Task: estimate the RPBE//r²SCAN+rVV10 result for the reaction Al* + F* + HBr(g) → AlBr* + HF(g) at a top Al atom (originally bonded to 5 F) on amorphous AlF3 (a-AlF3) (cell area 1.39 nm²) (remark: not checked against measurements; one site of one small amorphous model).
Answer: ligand uptake energy (negative = exothermic) 0.37 eV